Relaxed structures from a DFT study of these cases:
- the reaction Al(CF3COO)2* + F* + CF3COOH(g) → Al(CF3COO)3* + HF(g) at a top Al atom (originally bonded to 3 F and 3 O) on fluorinated α-Al2O3(0001), with 10.2 F per nm²
- the reaction Al(CF3COO)3* → Al vacancy + Al(CF3COO)3(g) at a top Al atom (originally bonded to 3 F and 3 O) on fluorinated α-Al2O3(0001), with 10.2 F per nm²
- the reaction Al* + 3 F* → Al vacancy + AlF3(g) at a top Al atom (originally bonded to 3 F and 3 O) on fluorinated α-Al2O3(0001), with 10.2 F per nm²
- the reaction Al* + 3 F* + 3 CF3COOH(g) → Al vacancy + Al(CF3COO)3(g) + 3 HF(g) at a top Al atom (originally bonded to 3 F and 3 O) on fluorinated α-Al2O3(0001), with 10.2 F per nm²
- a top Al atom (originally bonded to 3 F and 3 O) carrying 2 CF3COO (the surface has 2 F fewer) on fluorinated α-Al2O3(0001), with 10.2 F per nm²
- a top Al atom (originally bonded to 3 F and 3 O) carrying 3 CF3COO (the surface has 3 F fewer) on fluorinated α-Al2O3(0001), with 10.2 F per nm²

They can include metastable forms and reference structures, such as a clean host or a free molecule. Learned potentials proposed many of the starting structures, and made any amorphous part.

A slab (Al56C6F34O76), relaxed in r2SCAN+rVV10 with the first 42 atoms held:
172
Lattice="12.5758 0 0 -6.2879 10.891 0 0 0 30" pbc="T T F"
F 8.126 1.446 6.001
F 3.639 3.002 6.001
F -0.848 4.56 6
F 7.23 6.113 6.001
F 2.74 7.672 6
F -1.755 9.225 6
F 6.331 10.783 6
Al 0.031 0.167 7.603
Al 8.114 1.724 7.604
Al 3.624 3.28 7.603
Al -0.867 4.836 7.604
Al 7.217 6.391 7.604
Al 2.726 7.947 7.604
Al -1.766 9.503 7.603
F 8.436 0.029 8.319
F 3.944 1.584 8.319
F -0.547 3.14 8.318
F 7.538 4.697 8.318
F 3.046 6.253 8.318
F -1.445 7.808 8.318
F 6.639 9.364 8.318
O 11.106 0.622 8.385
O 1.325 1.072 8.357
O 6.614 2.178 8.385
O 9.409 2.628 8.357
O 2.123 3.734 8.385
O 4.918 4.184 8.357
O -2.368 5.29 8.385
O 0.427 5.74 8.357
O 5.716 6.846 8.385
O -4.065 7.295 8.357
O 1.225 8.402 8.385
O 4.02 8.852 8.357
O -3.267 9.957 8.384
O -0.472 10.407 8.357
Al 5.508 1.033 9.221
Al 1.017 2.589 9.221
Al 9.102 4.145 9.221
Al 4.61 5.701 9.221
Al 0.118 7.257 9.221
Al -4.372 8.813 9.221
Al 3.712 10.369 9.221
Al 2.663 0.474 9.535
Al 10.745 2.026 9.55
Al 6.257 3.58 9.542
Al 1.762 5.137 9.543
Al -2.723 6.692 9.535
Al 5.353 8.247 9.547
Al 0.871 9.809 9.542
O 4.29 0.109 10.452
O 6.822 0.525 10.485
O 9.61 0.896 10.482
O -0.209 1.663 10.471
O 2.317 2.079 10.475
O 5.119 2.457 10.461
O 7.887 3.22 10.469
O 10.405 3.64 10.493
O 0.622 4.012 10.465
O 3.387 4.789 10.461
O 5.916 5.197 10.48
O 8.72 5.568 10.465
O -1.103 6.337 10.458
O 1.427 6.752 10.492
O 4.215 7.128 10.486
O 6.983 7.886 10.468
O -3.068 8.305 10.48
O -0.263 8.679 10.461
O 2.498 9.442 10.489
O 5.014 9.859 10.503
O -4.764 10.233 10.46
Al 0.02 0.015 11.293
Al 8.098 1.568 11.314
Al 3.599 3.127 11.283
Al -0.881 4.685 11.302
Al 7.207 6.22 11.276
Al 2.7 7.786 11.324
Al -1.775 9.349 11.267
Al 5.372 1.033 11.816
Al 0.879 2.587 11.832
Al 8.98 4.127 11.827
Al 4.463 5.7 11.828
Al -0.006 7.263 11.809
Al -4.5 8.809 11.801
Al 3.576 10.365 11.84
O 1.092 0.921 12.645
O 3.849 1.693 12.604
O 6.672 2.058 12.612
O 2.177 3.629 12.595
O 4.691 4.055 12.625
O 7.459 4.802 12.635
O -2.318 5.18 12.648
O 0.19 5.63 12.631
O 5.757 6.742 12.636
O 8.29 7.154 12.642
O -1.529 7.918 12.625
O 1.287 8.288 12.646
O 6.57 9.474 12.646
O -3.223 9.852 12.604
O -0.691 10.266 12.619
O 8.354 0.129 12.692
O 11.149 0.509 12.665
O 9.194 2.477 12.671
O -0.636 3.244 12.651
O 2.966 6.355 12.711
O 3.81 8.69 12.704
Al 2.747 0.576 13.558
Al 10.835 2.13 13.619
Al 6.299 3.649 13.557
Al 1.78 5.201 13.621
Al -2.651 6.795 13.551
Al 5.462 8.354 13.553
Al 0.912 9.917 13.607
Al -1.916 9.368 13.835
Al 12.466 0.007 13.895
Al 7.926 1.545 13.927
Al 3.45 3.088 13.863
Al -0.984 4.67 13.912
Al 7.084 6.222 13.855
Al 2.589 7.756 13.936
O 2.352 1.958 14.695
F 5.024 2.608 14.666
O 7.663 3.086 14.744
F 0.578 4.236 14.655
O 6.014 5.085 14.704
O -2.988 8.202 14.711
F -0.325 8.792 14.669
O 5.079 9.721 14.749
O -2.199 10.858 14.72
O 6.797 0.44 14.791
O -0.397 1.482 14.841
O 10.468 3.537 14.764
O 3.132 4.588 14.765
F 8.648 5.692 14.796
O -1.331 6.201 14.797
O 1.456 6.661 14.799
O 6.772 7.727 14.759
O 2.268 9.282 14.805
F -4.831 10.303 14.785
F 9.525 1.002 14.852
F 4.108 7.03 15.119
Al -0.058 7.169 15.45
Al 8.947 3.995 15.477
Al 4.51 5.277 15.509
Al -4.497 8.637 15.465
Al 3.577 10.204 15.507
Al 5.282 0.751 15.822
Al 0.978 2.111 15.797
O 5.915 2.211 16.949
F 0.738 3.317 16.91
O 4.874 4.237 16.941
O -0.514 10.133 16.912
O 3.788 0.982 17.048
O 1.538 0.879 17.065
F 8.776 4.259 17.088
O -0.087 7.925 17.06
F -4.418 8.849 17.09
F 3.525 10.395 17.133
C 5.634 3.326 17.413
C 2.683 0.67 17.533
C -0.111 9.131 17.495
C 6.194 3.652 18.821
C 2.741 0.042 18.948
F 6.57 4.926 18.9
C 0.446 9.27 18.934
F 1.707 8.832 18.957
F -2.648 9.939 18.99
F 7.205 2.866 19.143
F 0.415 10.533 19.33
F -4.714 10.481 19.364
F 5.193 3.45 19.696
F 3.158 1.002 19.794
F -0.28 8.525 19.769

A slab (Al56C6F34O76), relaxed in r2SCAN+rVV10 with the first 42 atoms held:
172
Lattice="12.5758 0 0 -6.2879 10.891 0 0 0 30" pbc="T T F"
F 8.126 1.446 6.001
F 3.639 3.002 6.001
F -0.848 4.56 6
F 7.23 6.113 6.001
F 2.74 7.672 6
F -1.755 9.225 6
F 6.331 10.783 6
Al 0.031 0.167 7.603
Al 8.114 1.724 7.604
Al 3.624 3.28 7.603
Al -0.867 4.836 7.604
Al 7.217 6.391 7.604
Al 2.726 7.947 7.604
Al -1.766 9.503 7.603
F 8.436 0.029 8.319
F 3.944 1.584 8.319
F -0.547 3.14 8.318
F 7.538 4.697 8.318
F 3.046 6.253 8.318
F -1.445 7.808 8.318
F 6.639 9.364 8.318
O 11.106 0.622 8.385
O 1.325 1.072 8.357
O 6.614 2.178 8.385
O 9.409 2.628 8.357
O 2.123 3.734 8.385
O 4.918 4.184 8.357
O -2.368 5.29 8.385
O 0.427 5.74 8.357
O 5.716 6.846 8.385
O -4.065 7.295 8.357
O 1.225 8.402 8.385
O 4.02 8.852 8.357
O -3.267 9.957 8.384
O -0.472 10.407 8.357
Al 5.508 1.033 9.221
Al 1.017 2.589 9.221
Al 9.102 4.145 9.221
Al 4.61 5.701 9.221
Al 0.118 7.257 9.221
Al -4.372 8.813 9.221
Al 3.712 10.369 9.221
Al 2.658 0.469 9.54
Al 10.748 2.024 9.549
Al 6.259 3.583 9.54
Al 1.763 5.14 9.543
Al -2.725 6.692 9.537
Al 0.871 9.807 9.54
Al 5.353 8.248 9.551
O 4.286 0.109 10.459
O 6.815 0.528 10.488
O 9.61 0.9 10.478
O -0.203 1.662 10.471
O 2.323 2.079 10.484
O 5.12 2.455 10.464
O 7.885 3.218 10.472
O 10.41 3.64 10.492
O 0.627 4.01 10.466
O 3.391 4.785 10.459
O 5.919 5.192 10.482
O 8.719 5.567 10.466
O -1.1 6.333 10.458
O 1.428 6.754 10.485
O 4.218 7.124 10.481
O 6.981 7.886 10.471
O -3.071 8.301 10.479
O -0.267 8.678 10.457
O 2.489 9.452 10.47
O 5.016 9.866 10.49
O -4.767 10.23 10.468
Al 0.013 0.005 11.302
Al 8.103 1.567 11.313
Al 3.608 3.134 11.267
Al -0.873 4.686 11.303
Al 7.203 6.226 11.288
Al 2.704 7.797 11.316
Al -1.783 9.337 11.263
Al 5.37 1.018 11.815
Al 0.879 2.581 11.831
Al 8.996 4.128 11.817
Al 4.466 5.711 11.84
Al 0.001 7.256 11.806
Al -4.53 8.806 11.823
Al 3.576 10.371 11.83
O 1.099 0.916 12.647
O 3.865 1.685 12.643
O 6.654 2.053 12.624
O 2.176 3.637 12.602
O 4.698 4.047 12.634
O 7.48 4.81 12.632
O -2.309 5.174 12.646
O 0.2 5.627 12.635
O 5.772 6.726 12.642
O -1.528 7.906 12.622
O 1.282 8.284 12.637
O 3.79 8.728 12.642
O -3.228 9.842 12.613
O -0.698 10.253 12.618
O 8.342 0.139 12.68
O 11.146 0.521 12.656
O 9.188 2.481 12.667
O -0.63 3.243 12.653
O 2.959 6.346 12.684
O 8.293 7.152 12.652
O 6.54 9.457 12.673
Al 6.353 3.667 13.484
Al 2.745 0.548 13.579
Al 10.832 2.127 13.614
Al 1.812 5.227 13.642
Al -2.65 6.78 13.55
Al 0.915 9.896 13.584
Al 5.379 8.321 13.654
Al 3.404 3.071 13.825
Al -1.912 9.339 13.827
Al 12.459 0.001 13.891
Al 7.911 1.518 13.934
Al -0.968 4.661 13.907
Al 7.07 6.241 13.883
Al 2.631 7.779 13.92
O 2.358 1.942 14.706
O 7.65 3.067 14.735
F 0.603 4.243 14.66
O 6.052 5.053 14.742
O -2.977 8.182 14.715
F -0.326 8.762 14.681
O -2.191 10.817 14.745
O 6.777 0.403 14.785
O -0.389 1.492 14.833
F 4.968 2.771 14.824
O 10.47 3.534 14.761
O 3.185 4.557 14.835
F 8.654 5.677 14.803
O -1.318 6.186 14.795
O 1.502 6.664 14.793
F 4.173 7.379 14.758
O 6.79 7.735 14.792
O 2.246 9.307 14.776
O 5.073 9.781 14.773
F -4.816 10.309 14.785
F 9.507 1.009 14.856
Al -0.025 7.135 15.426
Al 8.941 3.978 15.463
Al -4.476 8.642 15.47
Al 3.552 10.201 15.512
Al 4.704 4.522 15.625
Al 0.977 2.099 15.799
Al 5.319 0.55 15.894
F 0.744 3.302 16.919
O 6.116 1.89 16.997
O -0.512 9.991 16.97
O 1.568 0.879 17.074
O 3.822 0.946 17.075
F 8.734 4.18 17.083
O -0.036 7.8 17.081
F -4.347 8.89 17.09
F 3.442 10.383 17.139
O 5.146 3.92 17.227
C 2.702 0.649 17.549
C -0.099 8.984 17.546
C 5.897 2.948 17.593
C 2.734 0.031 18.97
C 6.522 3.113 18.999
C 0.409 9.113 19.004
F -2.641 9.944 19.047
F 7.616 2.384 19.125
F 1.67 8.688 19.066
F 6.788 4.383 19.269
F 0.35 10.373 19.412
F -4.725 10.458 19.361
F 3.113 1.008 19.816
F -0.342 8.354 19.802
F 5.601 2.67 19.874

A slab (Al56C6F34O76), relaxed in r2SCAN+rVV10 with the first 42 atoms held:
172
Lattice="12.5758 0 0 -6.2879 10.891 0 0 0 30" pbc="T T F"
F 8.126 1.446 6.001
F 3.639 3.002 6.001
F -0.848 4.56 6
F 7.23 6.113 6.001
F 2.74 7.672 6
F -1.755 9.225 6
F 6.331 10.783 6
Al 0.031 0.167 7.603
Al 8.114 1.724 7.604
Al 3.624 3.28 7.603
Al -0.867 4.836 7.604
Al 7.217 6.391 7.604
Al 2.726 7.947 7.604
Al -1.766 9.503 7.603
F 8.436 0.029 8.319
F 3.944 1.584 8.319
F -0.547 3.14 8.318
F 7.538 4.697 8.318
F 3.046 6.253 8.318
F -1.445 7.808 8.318
F 6.639 9.364 8.318
O 11.106 0.622 8.385
O 1.325 1.072 8.357
O 6.614 2.178 8.385
O 9.409 2.628 8.357
O 2.123 3.734 8.385
O 4.918 4.184 8.357
O -2.368 5.29 8.385
O 0.427 5.74 8.357
O 5.716 6.846 8.385
O -4.065 7.295 8.357
O 1.225 8.402 8.385
O 4.02 8.852 8.357
O -3.267 9.957 8.384
O -0.472 10.407 8.357
Al 5.508 1.033 9.221
Al 1.017 2.589 9.221
Al 9.102 4.145 9.221
Al 4.61 5.701 9.221
Al 0.118 7.257 9.221
Al -4.372 8.813 9.221
Al 3.712 10.369 9.221
Al 2.66 0.466 9.542
Al 10.746 2.024 9.541
Al 6.259 3.585 9.539
Al 1.767 5.142 9.54
Al -2.729 6.692 9.544
Al 5.354 8.247 9.55
Al 0.868 9.805 9.541
O 4.283 0.107 10.462
O 6.813 0.526 10.487
O 9.607 0.901 10.467
O -0.201 1.666 10.467
O 2.322 2.083 10.487
O 5.121 2.451 10.458
O 7.882 3.223 10.469
O 10.409 3.641 10.489
O 0.632 4.013 10.465
O 3.388 4.783 10.46
O 5.919 5.195 10.488
O 8.714 5.568 10.473
O -1.096 6.327 10.47
O 1.425 6.748 10.493
O 4.218 7.123 10.477
O 6.98 7.889 10.474
O -3.069 8.302 10.483
O -0.268 8.674 10.462
O 2.487 9.449 10.467
O 5.016 9.863 10.482
O -4.766 10.232 10.471
Al 0.008 0.005 11.296
Al 8.098 1.568 11.302
Al 3.618 3.13 11.259
Al -0.871 4.676 11.29
Al 7.199 6.238 11.316
Al 2.708 7.796 11.315
Al -1.781 9.334 11.277
Al 5.369 1.016 11.818
Al 0.89 2.579 11.814
Al 8.976 4.146 11.813
Al 4.477 5.704 11.839
Al -0.001 7.246 11.821
Al -4.531 8.808 11.833
Al 3.571 10.366 11.817
O 11.144 0.52 12.618
O 1.1 0.921 12.647
O 3.861 1.68 12.645
O 6.653 2.059 12.622
O 9.184 2.488 12.642
O -0.617 3.257 12.642
O 2.164 3.636 12.624
O 4.696 4.023 12.61
O 7.466 4.815 12.649
O -2.316 5.19 12.639
O -1.531 7.907 12.636
O 1.281 8.276 12.641
O 3.787 8.733 12.635
O -3.232 9.845 12.633
O -0.702 10.252 12.618
O 8.345 0.142 12.662
O 0.22 5.604 12.683
O 2.973 6.357 12.674
O 5.763 6.727 12.651
O 8.28 7.159 12.66
O 6.538 9.462 12.676
Al 10.803 2.131 13.545
Al 6.337 3.673 13.505
Al 2.746 0.546 13.603
Al 1.903 5.233 13.646
Al -2.682 6.802 13.558
Al 0.918 9.899 13.57
Al 5.373 8.328 13.662
Al 3.444 3.076 13.816
Al 12.451 0.002 13.875
Al 7.915 1.523 13.921
Al -0.991 4.688 13.874
Al 6.996 6.209 13.942
Al 2.633 7.784 13.924
Al -1.915 9.361 13.859
O 6.794 0.395 14.746
O -0.448 1.524 14.737
O 2.345 1.957 14.71
O 7.671 3.075 14.727
O 10.481 3.539 14.714
O 5.949 5.003 14.75
O -2.989 8.199 14.737
F -0.322 8.768 14.673
F 9.501 1.013 14.835
F 4.994 2.669 14.848
F 0.566 4.131 14.819
O 3.245 4.547 14.802
F 8.629 5.683 14.812
O -1.317 6.185 14.802
O 1.501 6.635 14.799
F 4.166 7.41 14.756
O 6.779 7.742 14.801
O 2.238 9.306 14.773
O 5.063 9.804 14.764
F -4.837 10.345 14.822
O -2.182 10.85 14.771
Al 8.968 3.99 15.434
Al -0.026 7.154 15.42
Al 0.844 2.426 15.452
Al -4.495 8.657 15.504
Al 3.54 10.21 15.511
Al 4.719 4.301 15.842
Al 5.385 0.635 15.88
O -0.614 10.001 16.944
O 4.007 1.266 17.044
O 6.482 1.752 16.989
F 0.827 2.642 17.075
O 3.621 3.481 17.136
O 6.036 3.955 17.136
F 8.965 4.188 17.06
O -0.074 7.823 17.069
F -4.423 8.894 17.122
F 3.432 10.392 17.136
C 6.556 2.878 17.527
C -0.229 8.998 17.544
C 3.529 2.299 17.558
F 8.419 2.193 18.843
F 2.007 1.037 18.887
C 2.824 2.081 18.922
C 7.301 2.905 18.887
C 0.073 9.104 19.06
F 2.176 3.158 19.336
F 7.554 4.133 19.308
F 1.23 8.509 19.337
F 0.125 10.372 19.437
F -0.905 8.485 19.729
F 3.802 1.814 19.811
F 6.469 2.324 19.775

A slab (Al56C6F34O76), relaxed in r2SCAN+rVV10 with the first 42 atoms held:
172
Lattice="12.5758 0 0 -6.2879 10.891 0 0 0 30" pbc="T T F"
F 8.126 1.446 6.001
F 3.639 3.002 6.001
F -0.848 4.56 6
F 7.23 6.113 6.001
F 2.74 7.672 6
F -1.755 9.225 6
F 6.331 10.783 6
Al 0.031 0.167 7.603
Al 8.114 1.724 7.604
Al 3.624 3.28 7.603
Al -0.867 4.836 7.604
Al 7.217 6.391 7.604
Al 2.726 7.947 7.604
Al -1.766 9.503 7.603
F 8.436 0.029 8.319
F 3.944 1.584 8.319
F -0.547 3.14 8.318
F 7.538 4.697 8.318
F 3.046 6.253 8.318
F -1.445 7.808 8.318
F 6.639 9.364 8.318
O 11.106 0.622 8.385
O 1.325 1.072 8.357
O 6.614 2.178 8.385
O 9.409 2.628 8.357
O 2.123 3.734 8.385
O 4.918 4.184 8.357
O -2.368 5.29 8.385
O 0.427 5.74 8.357
O 5.716 6.846 8.385
O -4.065 7.295 8.357
O 1.225 8.402 8.385
O 4.02 8.852 8.357
O -3.267 9.957 8.384
O -0.472 10.407 8.357
Al 5.508 1.033 9.221
Al 1.017 2.589 9.221
Al 9.102 4.145 9.221
Al 4.61 5.701 9.221
Al 0.118 7.257 9.221
Al -4.372 8.813 9.221
Al 3.712 10.369 9.221
Al 2.661 0.47 9.545
Al 10.745 2.023 9.546
Al 6.258 3.582 9.539
Al 1.763 5.136 9.539
Al -2.726 6.694 9.541
Al 5.356 8.25 9.548
Al 0.871 9.809 9.541
O 4.288 0.108 10.46
O 6.819 0.524 10.476
O 9.613 0.895 10.465
O -0.203 1.663 10.474
O 2.319 2.079 10.479
O 5.119 2.457 10.458
O 7.882 3.232 10.454
O 10.408 3.642 10.479
O 0.624 4.011 10.466
O 3.385 4.786 10.455
O 5.917 5.204 10.484
O 8.714 5.575 10.469
O -1.1 6.33 10.467
O 1.422 6.743 10.491
O 4.218 7.125 10.479
O 6.983 7.892 10.477
O -3.068 8.311 10.492
O -0.264 8.674 10.461
O 2.5 9.435 10.477
O 5.019 9.855 10.502
O -4.766 10.235 10.48
Al 0.011 0.015 11.324
Al 8.102 1.571 11.296
Al 3.605 3.126 11.271
Al -0.886 4.667 11.288
Al 7.203 6.234 11.294
Al 2.703 7.786 11.308
Al -1.77 9.349 11.282
Al 5.385 1.031 11.823
Al 0.873 2.57 11.827
Al 8.962 4.143 11.815
Al 4.481 5.708 11.816
Al -0.013 7.251 11.806
Al -4.507 8.826 11.827
Al 3.589 10.356 11.838
O 8.363 0.124 12.634
O 11.166 0.505 12.635
O 3.859 1.687 12.62
O 6.686 2.06 12.597
O 9.186 2.504 12.615
O 2.162 3.613 12.609
O 4.688 4.066 12.61
O -2.326 5.193 12.629
O -1.524 7.92 12.635
O 1.285 8.265 12.628
O -0.693 10.257 12.62
O 1.102 0.927 12.674
O -0.64 3.243 12.662
O 7.454 4.815 12.652
O 0.198 5.597 12.657
O 2.963 6.347 12.672
O 5.758 6.75 12.653
O 8.29 7.166 12.66
O 3.807 8.682 12.694
O 6.562 9.476 12.69
O -3.223 9.864 12.654
Al 2.76 0.578 13.608
Al 10.766 2.106 13.614
Al 6.312 3.647 13.572
Al 1.814 5.205 13.554
Al -2.658 6.811 13.555
Al 5.436 8.364 13.61
Al 0.961 9.896 13.558
Al 3.503 3.084 13.843
Al 12.42 0.006 13.936
Al 7.975 1.535 13.896
Al -1.025 4.666 13.875
Al 7.075 6.238 13.883
Al 2.594 7.734 13.915
Al -1.9 9.394 13.872
F 5.093 2.695 14.621
O 6.847 0.385 14.701
F 9.569 1.118 14.673
O 2.39 1.974 14.728
O 7.663 3.066 14.748
O 10.459 3.56 14.748
O 3.105 4.583 14.73
O 6.013 5.097 14.747
O -2.979 8.214 14.736
F -0.315 8.779 14.684
O -0.416 1.531 14.801
F 0.537 4.123 14.806
F 8.639 5.691 14.825
O -1.329 6.186 14.773
O 1.453 6.61 14.777
O 6.779 7.749 14.789
O 2.247 9.234 14.78
O 5.019 9.753 14.799
O -2.145 10.883 14.816
F -4.845 10.346 14.86
F 4.117 7.019 14.973
Al -0.055 7.154 15.414
Al 0.894 2.443 15.485
Al 8.939 3.983 15.479
Al 4.479 5.275 15.493
Al -4.489 8.662 15.502
Al 3.531 9.842 15.826
Al 5.527 0.591 15.885
O 9.025 0.189 16.907
O 4.62 1.915 16.907
O 4.549 4.186 16.94
F 3.805 8.703 17.016
O -0.916 9.935 16.973
F 1.029 2.747 17.095
F 8.879 4.148 17.11
O -0.343 7.759 17.062
F -4.364 8.852 17.128
O 6.947 1.037 17.213
C 4.366 3.02 17.413
C 8.142 0.851 17.506
C -0.841 8.839 17.529
C 8.613 1.467 18.85
F 9.869 1.898 18.77
C 3.804 2.996 18.858
C -1.366 8.71 18.98
F 3.188 1.852 19.114
F 2.969 4.008 19.065
F -2.177 7.664 19.083
F 7.828 2.459 19.245
F -2.004 9.809 19.349
F 4.847 3.123 19.694
F 8.558 0.488 19.773
F -0.312 8.524 19.787

A slab (Al56C6F34O76), relaxed in r2SCAN+rVV10 with the first 42 atoms held:
172
Lattice="12.5758 0 0 -6.2879 10.891 0 0 0 30" pbc="T T F"
F 8.126 1.446 6.001
F 3.639 3.002 6.001
F -0.848 4.56 6
F 7.23 6.113 6.001
F 2.74 7.672 6
F -1.755 9.225 6
F 6.331 10.783 6
Al 0.031 0.167 7.603
Al 8.114 1.724 7.604
Al 3.624 3.28 7.603
Al -0.867 4.836 7.604
Al 7.217 6.391 7.604
Al 2.726 7.947 7.604
Al -1.766 9.503 7.603
F 8.436 0.029 8.319
F 3.944 1.584 8.319
F -0.547 3.14 8.318
F 7.538 4.697 8.318
F 3.046 6.253 8.318
F -1.445 7.808 8.318
F 6.639 9.364 8.318
O 11.106 0.622 8.385
O 1.325 1.072 8.357
O 6.614 2.178 8.385
O 9.409 2.628 8.357
O 2.123 3.734 8.385
O 4.918 4.184 8.357
O -2.368 5.29 8.385
O 0.427 5.74 8.357
O 5.716 6.846 8.385
O -4.065 7.295 8.357
O 1.225 8.402 8.385
O 4.02 8.852 8.357
O -3.267 9.957 8.384
O -0.472 10.407 8.357
Al 5.508 1.033 9.221
Al 1.017 2.589 9.221
Al 9.102 4.145 9.221
Al 4.61 5.701 9.221
Al 0.118 7.257 9.221
Al -4.372 8.813 9.221
Al 3.712 10.369 9.221
Al 2.667 0.476 9.546
Al 10.753 2.029 9.539
Al 6.249 3.58 9.547
Al 1.767 5.133 9.548
Al -2.729 6.694 9.536
Al 5.358 8.249 9.54
Al 0.869 9.808 9.536
O 4.298 0.107 10.469
O 6.812 0.526 10.485
O 9.621 0.907 10.468
O -0.203 1.672 10.47
O 2.323 2.082 10.489
O 5.125 2.454 10.479
O 7.88 3.227 10.463
O 10.411 3.646 10.485
O 0.623 4.009 10.483
O 3.386 4.777 10.466
O 5.919 5.196 10.477
O 8.715 5.57 10.477
O -1.114 6.335 10.465
O 1.421 6.749 10.478
O 4.221 7.124 10.465
O 6.988 7.89 10.466
O -3.065 8.304 10.485
O -0.27 8.684 10.468
O 2.5 9.441 10.455
O 5.022 9.863 10.487
O -4.756 10.239 10.475
Al 0.023 0.021 11.3
Al 8.096 1.57 11.289
Al 3.604 3.118 11.328
Al -0.889 4.68 11.294
Al 7.189 6.23 11.294
Al 2.711 7.78 11.285
Al -1.783 9.351 11.282
Al 5.39 1.05 11.848
Al 8.949 4.164 11.815
Al 4.466 5.689 11.823
Al -0.008 7.243 11.802
Al -4.495 8.805 11.815
Al 3.598 10.361 11.796
Al 0.885 2.602 11.851
O 8.359 0.135 12.582
O 11.205 0.49 12.625
O 9.199 2.542 12.628
O 4.704 4.058 12.626
O 0.19 5.602 12.607
O 5.763 6.741 12.617
O 8.304 7.147 12.642
O 1.279 8.288 12.598
O 3.805 8.712 12.645
O 6.575 9.47 12.645
O -3.19 9.844 12.615
O 1.084 0.963 12.672
O 3.876 1.669 12.654
O 6.703 2.057 12.664
O -0.653 3.204 12.716
O 2.194 3.601 12.654
O 7.446 4.803 12.67
O -2.329 5.139 12.696
O 2.957 6.358 12.655
O -1.507 7.913 12.651
O -0.676 10.275 12.693
Al 0.969 9.892 13.488
Al 2.7 0.544 13.555
Al 10.742 2.033 13.552
Al 1.825 5.199 13.639
Al -2.654 6.799 13.585
Al 5.431 8.34 13.57
Al 6.282 3.665 13.651
Al 8.062 1.597 13.888
Al 3.55 3.107 13.945
Al -0.929 4.677 13.887
Al 7.075 6.252 13.873
Al 2.591 7.773 13.872
Al -1.871 9.317 13.875
Al 6.217 10.847 13.916
O 9.603 1.074 14.639
F 6.989 0.389 14.679
F 5.118 2.739 14.726
F 0.596 4.314 14.696
O 1.477 6.689 14.735
O 6.787 7.782 14.723
O -3.013 8.23 14.725
O 2.25 9.304 14.718
F -2.225 10.791 14.726
O 2.542 1.92 14.783
O 7.715 3.1 14.815
O 3.204 4.656 14.768
O 6.009 5.143 14.772
F 8.662 5.681 14.793
O -1.333 6.189 14.768
F 4.154 7.245 14.807
F -0.348 8.81 14.842
O 5.06 9.729 14.752
O -4.816 10.536 14.876
O -0.422 1.428 15.029
O -1.959 3.498 14.987
Al 3.523 10.352 15.268
Al -4.536 8.8 15.441
Al 8.976 4.039 15.492
Al 4.484 5.553 15.516
Al -0.028 7.101 15.496
Al 1.281 1.381 15.786
Al -1.116 2.503 16.451
F 0.661 2.866 16.626
O 9.654 2.063 17.034
O 3.167 10.72 17.019
O 9.196 4.749 17.117
F 4.449 5.807 17.135
F -0.107 7.209 17.133
F -4.568 8.752 17.091
O 1.352 0.582 17.426
C 9.136 0.984 17.398
O -1.344 3.964 17.641
C -2.327 4.702 17.822
F 6.879 0.511 17.85
O 11.82 1.203 17.855
C 0.309 0.599 18.126
C 7.961 1.06 18.4
F 7.693 2.323 18.719
F -2.739 6.852 18.703
C -2.33 5.641 19.049
F 5.799 9.591 19.228
C -5.986 10.652 19.422
F 8.28 0.387 19.504
F -1.133 5.708 19.606
F -4.774 10.247 19.752
F 9.38 5.126 19.939
F -0.205 0.49 20.422
